compound; space group; method; gap slope with pressure [meV/GPa]; computed gap slope with log volume [eV]; computed least direct gap slope with log volume [eV]; log moment slope with log volume; hydrostatic bulk modulus [GPa]
C30H34Co2N4O8; P-1; r2SCAN+rVV10; -33.1; 0.54; 0.54; 0.00; 16.2